Simulation summary

| Formula | Space group | System | Method | Remark | Result |
|---|---|---|---|---|---|
| chalcopyrite CdGeAs2 | I-42d | Ge on Cd's site, in the growth that favours it most | r²SCAN+rVV10 with HSE06 band edges | further charges may be stable | formation energy with the Fermi level at midgap 0.92 eV |
| SnCuAgTe3 (001) | P21/m | outermost layer CuTe, subsurface CuTe and, on the other side, outermost layer Sn, subsurface AgTe2 | r²SCAN+rVV10 | - | average surface energy of the two slab faces 0.29 J m-2; mean direction-averaged surface stress (tensile positive) 0.3 N/m |